Relaxed structures from a DFT study of interstitial H near the interface of Al2SiO5 on GaN(0001)

They can include metastable forms and reference structures, such as a clean host or a free molecule. Learned potentials proposed many of the starting structures, and made any amorphous part.

A periodic cell (Al30Ga75H5N75O76Si15, net moment 1 μB), relaxed in HSE06:
276
Lattice="11.4785 0 0 -0.4415 11.47 0 0.5053 -0.5656 23.5528" pbc="T T T"
N 3.59 0.934 0.031
N 7.244 8.613 0.047
N 0.472 1.674 0.058
N 2.709 3.969 0.09
N 8.083 5.562 0.073
N 10.289 7.857 0.068
N 0.999 10.145 0.051
N 9.385 10.883 0.076
Ga 8.465 0.74 0.488
Ga 5.386 1.502 0.496
Ga 7.584 3.743 0.545
Ga 3.642 7.545 0.544
Ga 10.69 3.009 0.646
Ga 4.515 4.525 0.59
Ga 1.431 5.305 0.638
Ga 9.879 6.019 0.619
Ga 6.703 6.835 0.63
Ga 5.856 9.841 0.566
Ga 2.821 10.566 0.601
Ga 2.244 2.199 0.691
Ga 0.591 8.341 0.664
Ga 8.941 9.094 0.723
Ga -0.329 11.391 0.717
N 8.468 0.699 2.47
N 5.394 1.455 2.474
N 7.597 3.748 2.51
N 3.616 7.569 2.535
N 5.846 9.889 2.528
N 2.291 2.2 2.613
N 10.687 2.987 2.589
N 4.51 4.506 2.554
N 1.429 5.301 2.583
N 9.824 6.048 2.571
N 6.721 6.818 2.583
N 0.561 8.341 2.592
N 8.946 9.109 2.637
N 2.757 10.626 2.559
N -0.347 11.387 2.633
Ga 6.713 0.196 3.165
Ga 3.642 0.933 3.198
Ga 0.526 1.708 3.249
Ga 8.908 2.475 3.171
Ga 5.832 3.236 3.163
Ga 2.75 4.003 3.197
Ga 11.141 4.774 3.212
Ga 8.043 5.533 3.181
Ga 4.943 6.296 3.174
Ga 1.884 7.07 3.234
Ga 10.272 7.826 3.232
Ga 7.154 8.602 3.204
Ga 4.078 9.348 3.18
Ga 1.002 10.124 3.238
Ga 9.348 10.909 3.22
N 6.711 0.19 5.126
N 8.914 2.47 5.124
N 5.824 3.237 5.12
N 8.038 5.531 5.135
N 4.935 6.297 5.131
N 4.062 9.356 5.142
N 3.623 0.938 5.155
N 0.532 1.702 5.192
N 2.735 3.994 5.151
N 11.136 4.765 5.154
N 1.862 7.068 5.174
N 10.261 7.838 5.174
N 7.147 8.602 5.152
N 0.981 10.129 5.182
N 9.356 10.901 5.164
Ga 11.566 -0.083 5.827
Ga 8.472 0.697 5.79
Ga 5.383 1.46 5.776
Ga 2.303 2.217 5.813
Ga 10.678 2.982 5.78
Ga 7.588 3.742 5.76
Ga 4.499 4.516 5.772
Ga 1.424 5.278 5.79
Ga 9.81 6.043 5.769
Ga 6.697 6.808 5.76
Ga 3.631 7.574 5.8
Ga 0.551 8.348 5.823
Ga 8.915 9.109 5.785
Ga 5.818 9.874 5.786
Ga 2.747 10.626 5.821
N 8.477 0.693 7.738
N 5.365 1.465 7.723
N 10.679 2.978 7.725
N 7.582 3.737 7.71
N 4.48 4.516 7.724
N 1.419 5.279 7.731
N 9.816 6.045 7.707
N 6.683 6.806 7.707
N 3.62 7.567 7.745
N 8.912 9.105 7.734
N 5.805 9.875 7.739
N 11.553 -0.091 7.789
N 2.289 2.212 7.781
N 0.558 8.363 7.772
N 2.733 10.621 7.785
Ga 6.697 0.199 8.345
Ga 11.139 4.761 8.344
Ga 8.032 5.542 8.286
Ga 10.26 7.838 8.339
Ga 7.138 8.589 8.348
Ga 3.622 0.929 8.409
Ga 0.505 1.703 8.391
Ga 8.92 2.48 8.366
Ga 5.801 3.252 8.351
Ga 2.725 4.016 8.403
Ga 4.924 6.287 8.394
Ga 1.864 7.053 8.402
Ga 4.05 9.329 8.429
Ga 9.334 10.876 8.415
Ga 0.974 10.14 8.47
N 8.046 5.558 10.206
N 6.687 0.226 10.272
N 8.924 2.498 10.325
N 5.785 3.269 10.297
N 11.142 4.751 10.278
N 1.852 7.038 10.335
N 10.287 7.836 10.265
N 7.123 8.578 10.284
N 3.617 0.921 10.38
N 0.48 1.698 10.351
N 2.698 4.017 10.373
N 4.913 6.263 10.353
N 4.044 9.29 10.384
N 9.29 10.87 10.391
N 0.958 10.173 10.484
Ga 7.572 3.805 10.819
Ga 9.822 6.057 10.791
Ga 8.421 0.722 10.948
Ga 5.382 1.473 10.931
Ga 2.26 2.211 10.886
Ga 6.695 6.788 10.861
Ga 0.552 8.325 10.949
Ga 5.82 9.88 10.896
Ga 11.467 -0.056 11.041
Ga 10.678 3.019 10.982
Ga 4.465 4.511 11.027
Ga 1.365 5.292 11.032
Ga 8.893 9.026 10.981
Ga 3.593 7.505 11.114
Ga 2.792 10.593 11.108
H 9.018 8.686 12.47
O 9.785 5.777 12.606
O 5.994 10.297 12.619
O 2.212 2.088 12.748
O 7.528 3.859 12.67
O 6.838 6.45 12.655
O 8.325 1.081 12.826
O 5.449 1.822 12.799
O 0.92 8.184 12.76
O 11.072 0.373 12.897
O 11.066 3.15 12.864
O 4.14 4.154 12.898
O 1.04 5.417 12.923
O 3.48 7.005 12.878
O 3.284 10.457 12.877
Al 7.108 2.282 13.381
Al 8.218 5.464 13.406
Al 0.583 1.798 13.51
Al 3.846 2.239 13.591
Al 10.92 4.799 13.632
Al 2.058 6.606 13.791
Al 9.496 0.17 13.869
O 8.138 10.074 14.016
Si 6.46 10.066 14.101
Si 0.536 8.809 14.2
Al 6.36 7.03 14.274
Si 4.26 4.771 14.416
Si 2.855 10.8 14.372
O 9.175 4.446 14.535
O 10.479 8.902 14.491
O 1.331 10.192 14.45
O 3.439 0.899 14.645
O 8.132 6.975 14.623
O 5.976 8.636 14.659
O 5.559 5.584 14.819
Al 8.831 8.602 14.859
O 7.157 2.502 15.062
O 4.096 3.256 15.115
O 2.952 5.513 15.098
O 1.129 7.533 15.094
O 6.486 -0.273 15.155
O 0.759 1.718 15.191
O 9.688 0.734 15.45
O 11.209 5.232 15.426
O 3.562 10.284 15.83
Si 9.588 4.776 16.078
O 8.603 9.19 16.433
Si 6.668 2.342 16.525
Al 0.082 6.721 16.481
Al 1.068 0.793 16.554
Al 5.168 11.05 16.633
Al 3.56 2.436 16.715
O 5.297 1.524 16.813
O 10.095 3.298 16.779
O 1.851 3.495 16.916
H 7.412 4.429 16.876
Al 2.804 5.077 16.942
O 0.794 10.56 16.878
Al 9.533 1.46 16.953
O 9.723 6.221 16.962
O 6.572 3.891 17.162
O 2.692 0.98 17.288
O 1.5 6.184 17.439
Al 2.667 10.645 17.386
O 7.788 1.638 17.507
Al 0.252 3.263 17.544
O 11.218 8.143 17.47
O 4.044 3.902 17.72
O 3.917 6.628 17.692
O 11.322 1.387 17.837
O 6.728 6.718 17.756
Si 8.153 9.713 17.836
O 6.537 10.15 17.754
Si 0.43 9.433 18.005
O 9.364 -0.284 18.24
Al 8.471 6.757 18.226
O 2.066 9.078 18.223
O 4.226 10.814 18.202
Si 5.335 6.906 18.53
Al 2.426 7.335 18.453
Al 5.518 4.099 18.646
O 8.416 8.457 18.84
O 11.325 4.106 19.009
Al 10.758 0.181 19.22
Al 5.453 10.071 19.213
O 11.28 10.244 19.213
O 8.852 5.298 19.252
O 5.003 8.315 19.264
Al 7.564 1.729 19.39
O 9.187 2.537 19.428
O 6.229 2.83 19.587
Si 9.816 4.083 19.594
O 5.361 5.597 19.57
O 7.1 0.094 19.982
O 2.091 6.972 20.06
O 10.705 0.918 20.886
O 5.355 10.027 21.075
O 10.201 3.813 21.223
O 1.767 -0.361 21.322
O 7.683 2.018 21.326
O 1.443 2.581 21.323
O 2.341 4.739 21.328
O 9.405 7.308 21.308
O 4.637 2.657 21.386
O 6.357 7.503 21.361
O 2.936 9.048 21.383
O 8.041 9.854 21.354
Al 9.467 2.164 21.509
Si 6.264 2.956 21.538
O 6.7 4.497 21.491
Al 5.667 5.889 21.536
O 0.317 6.042 21.488
Si 2.419 6.37 21.508
O 4.056 6.694 21.524
O 0.243 8.659 21.462
Si 6.758 10.798 21.482
Al 0.494 4.245 21.617
Al 4.614 8.448 21.553
Al 7.939 8.138 21.698
Al 0.844 1.002 21.751
Al 3.071 3.218 21.8
Si 1.53 9.602 21.83
Si 10.889 7.326 21.867
H 4.038 0.359 22.566
H 8.547 5.017 22.608
H 9.895 10.237 22.612
N 7.182 -0.329 23.249
N 9.475 1.949 23.412
N 6.324 2.701 23.414
N 2.322 6.532 23.383
N 11.698 4.181 23.531
N 5.482 5.724 23.54
N 4.636 8.751 23.507

A periodic cell (Al30Ga75H5N75O76Si15, charge -1), relaxed in HSE06:
276
Lattice="11.4785 0 0 -0.4415 11.47 0 0.5053 -0.5656 23.5528" pbc="T T T"
N 3.612 0.923 0.031
N 0.497 1.658 0.039
N 7.263 8.603 0.016
N 2.73 3.96 0.103
N 8.114 5.558 0.058
N 10.311 7.852 0.076
N 1.015 10.136 0.053
N 9.4 10.88 0.06
Ga 8.487 0.758 0.434
Ga 5.41 1.493 0.489
Ga 7.622 3.731 0.509
Ga 3.662 7.525 0.54
Ga 5.878 9.83 0.544
Ga 10.716 2.995 0.624
Ga 4.55 4.501 0.576
Ga 1.455 5.299 0.64
Ga 9.9 6.016 0.616
Ga 6.726 6.83 0.61
Ga 2.843 10.552 0.591
Ga 2.262 2.187 0.682
Ga 0.612 8.335 0.669
Ga 8.949 9.091 0.702
Ga -0.313 11.386 0.706
N 8.485 0.708 2.442
N 5.411 1.454 2.474
N 7.62 3.749 2.494
N 3.634 7.566 2.54
N 5.864 9.89 2.518
N 2.308 2.197 2.611
N 10.708 2.986 2.577
N 4.532 4.501 2.552
N 1.445 5.3 2.587
N 9.842 6.048 2.57
N 6.741 6.818 2.573
N 0.578 8.343 2.599
N 8.959 9.114 2.625
N 2.774 10.626 2.556
N -0.332 11.389 2.627
Ga 6.734 0.199 3.15
Ga 3.66 0.933 3.194
Ga 0.543 1.71 3.242
Ga 8.926 2.478 3.156
Ga 5.856 3.235 3.152
Ga 2.771 4 3.19
Ga 11.158 4.771 3.206
Ga 8.059 5.531 3.169
Ga 4.963 6.293 3.165
Ga 1.901 7.07 3.232
Ga 10.285 7.831 3.223
Ga 7.169 8.604 3.192
Ga 4.097 9.348 3.171
Ga 1.018 10.129 3.232
Ga 9.358 10.917 3.201
N 6.724 0.2 5.12
N 8.928 2.479 5.117
N 5.839 3.244 5.117
N 2.751 4.001 5.15
N 8.049 5.538 5.13
N 4.949 6.303 5.129
N 7.157 8.612 5.146
N 4.074 9.368 5.14
N 3.636 0.949 5.156
N 0.545 1.713 5.188
N 11.149 4.772 5.151
N 1.874 7.077 5.175
N 10.271 7.849 5.169
N 0.994 10.143 5.18
N 9.366 10.916 5.152
Ga 11.575 -0.069 5.821
Ga 8.483 0.709 5.788
Ga 5.396 1.471 5.778
Ga 2.314 2.226 5.815
Ga 10.689 2.99 5.779
Ga 7.601 3.75 5.757
Ga 4.514 4.523 5.772
Ga 1.439 5.284 5.786
Ga 9.821 6.051 5.759
Ga 6.71 6.817 5.756
Ga 3.646 7.584 5.794
Ga 0.563 8.361 5.814
Ga 8.924 9.126 5.773
Ga 5.83 9.887 5.781
Ga 2.76 10.639 5.822
N 8.481 0.714 7.74
N 5.369 1.484 7.731
N 10.685 2.992 7.727
N 7.589 3.75 7.711
N 4.49 4.529 7.73
N 1.431 5.294 7.728
N 9.824 6.058 7.698
N 6.693 6.823 7.708
N 3.63 7.587 7.742
N 8.917 9.134 7.722
N 5.811 9.896 7.737
N 11.559 -0.066 7.784
N 2.294 2.23 7.787
N 0.565 8.386 7.762
N 2.741 10.646 7.789
Ga 11.15 4.775 8.34
Ga 8.041 5.553 8.285
Ga 10.261 7.858 8.315
Ga 7.147 8.612 8.341
Ga 6.702 0.219 8.353
Ga 3.625 0.954 8.429
Ga 0.512 1.722 8.406
Ga 8.927 2.499 8.377
Ga 5.811 3.268 8.368
Ga 2.734 4.031 8.414
Ga 4.929 6.304 8.394
Ga 1.869 7.073 8.391
Ga 4.055 9.351 8.432
Ga 9.344 10.902 8.418
Ga 0.979 10.167 8.467
N 8.054 5.571 10.206
N 10.275 7.864 10.23
N 6.684 0.251 10.282
N 8.93 2.523 10.338
N 5.794 3.289 10.319
N 11.154 4.77 10.273
N 1.848 7.07 10.318
N 7.131 8.608 10.278
N 3.61 0.96 10.407
N 0.481 1.727 10.369
N 2.703 4.04 10.385
N 4.911 6.288 10.354
N 4.043 9.323 10.389
N 9.302 10.911 10.395
N 0.958 10.213 10.474
Ga 9.838 6.085 10.772
Ga 6.7 6.814 10.838
Ga 2.248 2.246 10.938
Ga 7.58 3.825 10.852
Ga 0.534 8.36 10.916
Ga 5.823 9.902 10.904
Ga 8.42 0.748 10.96
Ga 5.381 1.495 10.965
Ga 10.682 3.049 11.005
Ga 4.469 4.534 11.045
Ga 1.373 5.329 11.031
Ga 8.904 9.059 10.973
Ga 11.475 -0.02 11.076
Ga 3.582 7.537 11.109
Ga 2.787 10.623 11.121
H 9.083 8.8 12.468
O 9.839 5.827 12.582
O 6.865 6.481 12.623
O 5.996 10.3 12.628
O 7.564 3.871 12.71
O 0.798 8.238 12.707
O 8.311 1.077 12.838
O 5.436 1.827 12.839
O 2.159 2.149 12.812
O 11.049 3.182 12.893
O 4.146 4.168 12.908
O 1.079 5.429 12.915
O 3.452 7.071 12.868
O 3.271 10.551 12.894
O 11.081 0.407 12.959
Al 7.107 2.292 13.439
Al 8.26 5.534 13.367
Al 0.536 1.856 13.62
Al 3.826 2.237 13.64
Al 10.967 4.835 13.667
Al 2.127 6.536 13.849
Al 9.458 0.129 13.878
Si 6.418 10.034 14.122
O 8.099 10.03 14.064
Si 0.487 8.778 14.178
Al 6.367 7.03 14.253
Si 4.343 4.737 14.441
O 1.3 10.151 14.435
Si 2.788 10.821 14.393
O 9.287 4.614 14.51
O 10.449 8.916 14.55
O 8.125 7.008 14.603
O 5.896 8.605 14.638
O 3.257 0.932 14.679
O 5.657 5.545 14.779
O 1.082 7.471 15.032
Al 8.817 8.608 14.954
O 7.163 2.466 15.121
O 4.192 3.237 15.134
O 3.072 5.543 15.108
O 6.443 -0.325 15.184
O 0.532 1.952 15.385
O 9.639 0.658 15.456
O 11.546 5.014 15.452
O 3.506 10.314 15.834
Si 9.144 4.733 16.111
H 7.751 4.83 16.449
Al 0.098 6.614 16.466
O 8.537 9.086 16.549
Si 6.585 2.336 16.584
O 9.823 3.288 16.599
Al 0.237 3.612 16.642
Al 0.91 0.826 16.693
O 1.989 3.534 16.662
Al 5.119 11.03 16.666
O 5.223 1.428 16.788
Al 3.512 2.438 16.764
O 9.733 6.134 16.817
O 0.743 10.556 16.848
Al 9.463 1.512 16.898
Al 2.877 5.071 16.988
O 2.578 0.998 17.335
O 6.394 3.746 17.263
O 1.548 6.183 17.423
O 11.198 8.075 17.4
Al 2.59 10.672 17.384
O 7.73 1.53 17.514
O 3.943 6.581 17.697
O 11.04 1.142 17.807
O 6.711 6.692 17.761
O 6.438 10.01 17.811
O 3.932 3.837 17.902
Si 0.388 9.38 17.942
Si 8.056 9.568 17.971
Al 8.462 6.652 18.187
O 2.031 9.05 18.166
O 4.143 10.783 18.227
O 11.332 4.007 18.419
Al 2.455 7.334 18.441
O 8.729 10.954 18.526
Si 5.341 6.849 18.565
Al 5.487 4.006 18.692
O 8.363 8.281 18.937
O 8.965 5.192 19.109
Al 10.656 0.049 19.212
Al 5.352 10.028 19.243
O 11.254 10.15 19.184
Si 9.991 3.971 19.297
O 4.931 8.245 19.322
Al 7.581 1.677 19.372
O 9.216 2.473 19.369
O 5.374 5.544 19.604
O 6.258 2.789 19.687
O 6.979 0.105 20.018
O 2.122 6.946 20.043
O 10.737 0.859 20.872
O 10.442 3.759 20.95
O 5.334 9.976 21.1
O 1.811 -0.389 21.309
O 7.77 2.001 21.326
O 1.501 2.554 21.34
O 2.366 4.724 21.341
O 9.431 7.254 21.323
O 8.019 9.839 21.331
Al 9.55 2.183 21.385
O 4.675 2.662 21.432
O 6.366 7.461 21.36
O 2.933 8.977 21.404
Si 6.326 2.933 21.498
O 6.759 4.483 21.523
Al 5.684 5.844 21.526
O 0.39 6.05 21.513
Si 2.418 6.363 21.506
Al 4.625 8.386 21.54
O 0.24 8.658 21.471
Si 6.733 10.78 21.47
Al 0.567 4.229 21.633
O 4.064 6.647 21.55
Al 7.956 8.113 21.63
Al 0.872 0.975 21.713
Al 3.109 3.205 21.806
Si 1.542 9.579 21.831
Si 10.914 7.311 21.874
H 4.06 0.353 22.566
H 8.562 5.025 22.593
H 9.926 10.234 22.596
N 7.193 -0.344 23.242
N 9.526 1.969 23.354
N 6.366 2.679 23.411
N 2.339 6.522 23.4
N 11.716 4.175 23.525
N 5.504 5.704 23.548
N 4.653 8.729 23.511

A periodic cell (Al30Ga75H4N75O76Si15), relaxed in r2SCAN:
275
Lattice="11.4785 0 0 -0.4415 11.47 0 0.5053 -0.5656 23.5528" pbc="T T T"
N 3.621 0.906 0.02
N 0.526 1.631 0.05
N 8.993 2.389 0.037
N 2.737 3.949 0.033
N 8.091 5.511 0.028
N 10.298 7.807 0.027
N 1.024 10.104 0.022
N 7.276 8.601 0.073
N 9.421 10.842 0.122
Ga 5.427 1.423 0.495
Ga 7.621 3.692 0.517
Ga 4.533 4.52 0.534
Ga 3.679 7.538 0.526
Ga 8.454 0.623 0.624
Ga 1.436 5.272 0.592
Ga 9.905 5.972 0.575
Ga 6.744 6.827 0.611
Ga 0.595 8.306 0.619
Ga 5.873 9.831 0.584
Ga 2.838 10.537 0.592
Ga 2.289 2.177 0.673
Ga 10.741 2.962 0.672
Ga 8.982 9.048 0.734
Ga -0.294 11.352 0.719
N 5.411 1.445 2.476
N 7.603 3.721 2.482
N 4.536 4.483 2.498
N 1.446 5.28 2.548
N 9.841 6.015 2.543
N 3.634 7.543 2.513
N 8.488 0.652 2.569
N 2.313 2.186 2.598
N 10.716 2.96 2.609
N 6.744 6.792 2.564
N 0.577 8.313 2.562
N 5.856 9.858 2.558
N 2.772 10.607 2.554
N -0.321 11.364 2.638
N 8.972 9.078 2.652
Ga 6.715 0.167 3.195
Ga 3.657 0.918 3.192
Ga 8.926 2.453 3.175
Ga 5.847 3.219 3.159
Ga 2.77 3.989 3.173
Ga 11.161 4.754 3.204
Ga 8.062 5.507 3.164
Ga 4.966 6.275 3.153
Ga 1.898 7.047 3.211
Ga 10.293 7.79 3.223
Ga 7.174 8.579 3.204
Ga 4.092 9.325 3.178
Ga 1.019 10.094 3.231
Ga 0.555 1.684 3.257
Ga 9.382 10.871 3.251
N 6.714 0.184 5.15
N 8.924 2.469 5.131
N 5.834 3.235 5.114
N 2.75 3.991 5.133
N 11.149 4.759 5.149
N 8.052 5.519 5.124
N 4.948 6.285 5.111
N 4.069 9.345 5.141
N 3.631 0.934 5.15
N 0.546 1.695 5.201
N 1.871 7.058 5.158
N 10.275 7.821 5.171
N 7.161 8.589 5.156
N 0.991 10.116 5.18
N 9.374 10.889 5.188
Ga 11.58 -0.09 5.838
Ga 8.485 0.693 5.794
Ga 5.388 1.462 5.781
Ga 2.316 2.216 5.815
Ga 10.688 2.98 5.785
Ga 7.597 3.738 5.767
Ga 4.509 4.512 5.77
Ga 1.435 5.271 5.784
Ga 9.819 6.032 5.772
Ga 6.71 6.795 5.754
Ga 3.641 7.562 5.787
Ga 0.561 8.337 5.823
Ga 8.93 9.096 5.789
Ga 5.829 9.863 5.785
Ga 2.756 10.621 5.813
N 8.484 0.705 7.745
N 5.365 1.482 7.726
N 10.68 2.993 7.736
N 7.584 3.744 7.719
N 4.485 4.523 7.723
N 1.421 5.284 7.729
N 9.815 6.05 7.715
N 6.689 6.803 7.702
N 3.627 7.568 7.733
N 8.918 9.112 7.738
N 5.814 9.881 7.738
N 11.554 -0.079 7.8
N 2.294 2.224 7.787
N 0.558 8.368 7.777
N 2.738 10.634 7.775
Ga 6.7 0.216 8.335
Ga 8.033 5.544 8.307
Ga 10.254 7.843 8.349
Ga 7.145 8.587 8.339
Ga 3.628 0.939 8.416
Ga 0.506 1.718 8.397
Ga 8.92 2.491 8.383
Ga 5.805 3.266 8.37
Ga 2.733 4.029 8.408
Ga 11.141 4.775 8.359
Ga 4.931 6.292 8.396
Ga 1.871 7.059 8.393
Ga 4.052 9.337 8.407
Ga 9.331 10.884 8.427
Ga 0.981 10.157 8.463
N 8.04 5.569 10.232
N 6.676 0.257 10.257
N 8.918 2.519 10.348
N 5.784 3.297 10.319
N 11.137 4.788 10.306
N 1.854 7.064 10.327
N 10.26 7.859 10.283
N 7.126 8.583 10.272
N 3.618 0.94 10.39
N 0.472 1.733 10.359
N 2.701 4.048 10.381
N 4.912 6.283 10.353
N 4.042 9.315 10.357
N 9.275 10.89 10.415
N 0.961 10.209 10.47
Ga 9.803 6.08 10.828
Ga 5.818 9.897 10.841
Ga 2.262 2.237 10.88
Ga 7.567 3.82 10.872
Ga 6.688 6.806 10.883
Ga 0.541 8.359 10.9
Ga 11.463 -0.027 11.037
Ga 8.393 0.746 10.976
Ga 5.383 1.5 10.952
Ga 10.667 3.05 10.998
Ga 1.372 5.326 11.036
Ga 8.87 9.051 11.001
Ga 4.465 4.54 11.062
Ga 3.602 7.544 11.091
Ga 2.799 10.609 11.114
H 8.963 8.72 12.511
O 6.177 10.299 12.529
O 2.2 2.15 12.735
O 7.532 3.889 12.729
O 9.742 5.804 12.662
O 6.826 6.496 12.682
O 0.852 8.257 12.695
O 8.283 1.153 12.85
O 5.439 1.868 12.81
O 11.053 0.437 12.883
O 11.044 3.23 12.897
O 4.125 4.212 12.931
O 3.527 7.097 12.862
O 3.354 10.391 12.866
O 1.059 5.493 12.955
Al 0.582 1.857 13.496
Al 7.063 2.327 13.496
Al 8.168 5.477 13.478
Al 3.832 2.283 13.597
Al 10.941 4.894 13.624
Al 2.176 6.616 13.81
Al 9.487 0.29 13.858
Si 0.563 8.897 14.127
Si 6.451 10.152 14.067
O 8.155 10.188 14.136
Al 6.312 7.092 14.299
Si 2.874 10.815 14.337
O 1.306 10.299 14.368
Si 4.279 4.769 14.488
O 3.454 0.903 14.576
O 5.97 8.726 14.63
O 10.525 8.882 14.563
O 9.112 4.518 14.699
O 8.105 7.029 14.653
O 5.578 5.609 14.832
Al 8.839 8.646 14.751
O 6.367 -0.123 14.983
O 1.312 7.686 15.027
O 4.094 3.249 15.124
O 2.965 5.556 15.125
O 0.775 1.789 15.158
O 7.065 2.705 15.157
O 9.676 0.935 15.397
O 11.148 5.545 15.452
O 3.535 10.315 15.815
Si 9.716 4.907 16.126
Al 0.357 6.953 16.366
Al 5.583 -0.267 16.544
O 8.528 8.938 16.465
Al 1.152 0.959 16.556
Si 6.695 2.602 16.687
Al 3.773 2.514 16.837
O 5.376 1.607 16.869
O 10.068 3.488 16.92
O 1.615 3.692 16.947
O 0.812 10.681 16.866
Al 9.543 1.53 16.953
Al 2.774 5.08 17.047
O 9.238 6.074 17.103
O 2.764 1.088 17.269
O 6.494 7.079 17.346
O 11.137 8.239 17.316
O 6.473 10.268 17.443
Al 2.662 10.708 17.382
O 7.823 1.674 17.493
O 6.717 3.97 17.492
O 1.504 6.309 17.485
Al 8.191 7.423 17.491
O 3.98 4.001 17.679
Si 8.046 9.903 17.734
O 11.359 1.471 17.818
Al 11.678 3.323 17.752
O 3.859 6.696 17.867
Si 0.364 9.52 17.944
O 9.415 -0.214 18.004
O 1.981 9.124 18.241
O 4.215 10.869 18.174
Si 5.35 7.018 18.459
Al 2.398 7.406 18.583
O 8.173 8.685 18.796
Al 5.478 10.135 19.145
O 11.155 10.289 19.145
Al 10.698 0.295 19.207
Al 6.806 4.371 19.193
Al 7.71 1.404 19.319
O 11.274 3.968 19.331
O 5.062 8.412 19.305
O 9.405 2.045 19.38
O 8.544 4.597 19.462
O 5.823 5.84 19.518
O 7.226 -0.219 19.659
Si 9.746 3.65 19.782
O 6.588 2.624 19.894
O 1.945 6.964 20.155
O 10.822 0.704 20.994
O 5.399 10.236 21.148
O 4.505 2.592 21.245
O 9.344 7.385 21.249
O 1.87 -0.429 21.269
O 1.42 2.529 21.277
O 6.557 4.462 21.334
O 2.279 4.746 21.306
O 7.942 1.131 21.382
O 10.061 3.41 21.387
O 11.432 5.853 21.387
O 4.122 6.694 21.388
O 6.364 7.646 21.432
O 0.272 8.576 21.439
O 2.984 8.999 21.35
O 8.143 9.953 21.429
Si 7.342 -0.493 21.468
Si 6.059 2.925 21.492
Al 0.398 4.16 21.515
Al 5.736 6.006 21.485
Si 2.538 6.354 21.503
Al 4.705 8.574 21.516
Al 0.953 0.915 21.745
Al 2.997 3.218 21.743
Al 7.956 8.258 21.723
Al 9.557 1.72 21.754
Si 10.828 7.265 21.798
Si 1.561 9.531 21.794
H 4.082 0.311 22.552
H 8.598 4.973 22.56
H 9.883 10.229 22.654
N 6.355 2.63 23.255
N 2.353 6.504 23.329
N 7.217 -0.416 23.384
N 11.714 4.119 23.493
N 5.524 5.715 23.479
N 4.653 8.733 23.499
